Simulation summary

[r2SCAN+rVV10] La6P3Se2S [C2/m]: DOS at E_F = 0.40 per eV per atom
[DFT (r2SCAN)] Ca6Ag2N [P21/c]: zz component of the Ag electric-field-gradient tensor in its principal axis system = 4.74 ×10²¹ V/m², (V_xx − V_yy)/V_zz at the Ag site = 0.36, zz component of the N electric-field-gradient tensor in its principal axis system = -0.38 ×10²¹ V/m², (V_xx − V_yy)/V_zz at the N site = 0.90, magnitude of e²qQ/h at the N site = 0.186 MHz, highest-frequency N NQR line = 0.181 MHz
[DFT (r2SCAN)] Rh5Ir [P4/mmm]: ρλ product along the least favorable axis = 4.32 ×10⁻¹⁶ Ω m²
[r2SCAN+rVV10] Ba4SnSbO [Cmcm] (remark: metallic, and in good metals electrons carry most of the heat): bulk/shear modulus ratio = 2.03, longitudinal elastic wave velocity (v_l) = 3.24 km s⁻¹, v_t = 1.77 km s⁻¹, average acoustic velocity = 1.97 km s⁻¹, Debye temperature (Θ_D) = 177 K, lower limit of lattice thermal conductivity = 0.34 W/(m K)
[DFT (r2SCAN)] V3W [Cmcm]: total magnetic moment per atom = 0.00 μ_B/atom
[DFT (r2SCAN)] SnAs3 [R-3m]: optical absorption per unit volume of a small spherical particle in water between 400 and 700 nm = 9.8 μm²/μm³, optical absorption per unit volume of a small spherical particle in water between 700 and 1350 nm = 5.8 μm²/μm³
[r2SCAN+U shifted to the HSE06 gap] SrLaCrSnO6 [Pc]: index of refraction at 589 nm for light polarized perpendicular to the ab-plane = 2.06, RI at 589 nm (along b) = 2.06, real part of the refractive index for E ∥ a at 589 nm = 2.08
[r2SCAN+rVV10] FrBrCl2 [R-3m]: electron effective mass m* = 1.00 mₑ
[r2SCAN+rVV10] Rb3BiPu3S8 [R-3m]: heat of formation = -1.66 eV atom⁻¹
[DFT (r2SCAN)] NpRu2Si2 [I4/mmm]: optical absorption per unit volume of a small spherical particle in water between 400 and 700 nm = 16 μm²/μm³, optical absorption per unit volume of a small spherical particle in water between 700 and 1350 nm = 6.9 μm²/μm³
[DFT (r2SCAN)] Ti2AuZn [P4/mmm]: real part of the relative permittivity at 633 nm = 0.62, optical dielectric constant (imaginary part, 633 nm) = 15
[DFT (r2SCAN)] MnRhSn4 [I422]: largest sphere-integrated spin magnetisation = 3.51 μB
[DFT (r2SCAN)] Ti2Ta2Mo3 [C2/m]: hyperbolic spectral bandwidth Δ(ħω) = 0.00 eV, mean imaginary part of the interband dielectric function from 800 to 2500 nm = 56
[r2SCAN+U] Rb2CuCo3F12 [P-1]: NN Co–F separation = 1.84 Å, NN Cu–F separation = 1.88 Å, NN Rb–F separation = 2.99 Å
[DFT (r2SCAN)] WNi9Ga2 [P4/mmm]: average W Bader charge = 0.87 e, average Ni Bader charge = -0.19 e, average Ga Bader charge = 0.43 e
[DFT (r2SCAN)] Ca3LaZn4 [P4/mmm]: ε″ (interband, 3 eV) = 5.7, ε″ (interband, 5 eV) = 3.9
[DFT (r2SCAN)] Mg3Ag4 [R-3]: plasma frequency = 7.64 eV, RMS Fermi velocity = 12.0 ×10⁵ m/s, ρ_0λ product = 10.5 ×10⁻¹⁶ Ω m², lowest plasma frequency ω_p = 7.63 eV, maximum plasma energy ħω_p = 7.67 eV, ρ_0λ along the best axis = 10.5 ×10⁻¹⁶ Ω m²
[hybrid DFT (HSE06)] RuBi4Br2 [C2/m]: theoretical band gap = 0.99 eV
[r2SCAN shifted to the HSE06 gap+SOC] Cs2TlAlF6 [Fm-3m]: static refractive index n(0) = 1.61, ε_inf = 2.59, 589 nm refractive index = 1.63, reciprocal dispersive power = 48, energy at which direct absorption first reaches 1 per micrometre = 6.47 eV, theoretical E_onset − E_g = 0.41 eV
[DFT (r2SCAN)] DyV6Sn6 [P6/mmm]: L* (CIELAB colour) = 73, a* coordinate in CIELAB color space = 2, b* = 2, C* (CIELAB color) = 3
[r2SCAN+rVV10] Ba9La2S12 [C2/m]: bulk/shear modulus ratio = 1.85, longitudinal elastic wave velocity (v_l) = 4.31 km s⁻¹, v_t = 2.41 km s⁻¹, average acoustic velocity = 2.68 km s⁻¹, Debye temperature (Θ_D) = 251 K, lower limit of lattice thermal conductivity = 0.50 W/(m K)
[r2SCAN+rVV10] Sr2ZnSnN [P21/m]: mean imaginary part of the interband dielectric function from 800 to 2500 nm = 6.1
[r2SCAN+rVV10 shifted to the HSE06 gap] C8H10N16O5 [C2/c]: energy at which direct absorption first reaches 1 per micrometre = 3.11 eV, theoretical E_onset − E_g = 0.03 eV, energy at which direct absorption first reaches 10 per micrometre = 3.34 eV, absorption coefficient at 589 nm from direct transitions = 0.00 per μm, ideal solar cell efficiency for a 0.5 μm thick absorber with direct absorption only = 3.3 %
[r2SCAN+rVV10] LiAsI4 [C2/c]: number of 4s electrons per arsenic atom in filled states = 2.0, barycentre of the filled part of the As 4s band referenced to the valence band edge E_v = -10.07 eV, number of 4p electrons per arsenic atom in filled states = 2.7, number of 5p electrons per iodine atom in filled states = 5.3, barycentre of the filled part of the I 5p band referenced to the valence band edge E_v = -1.54 eV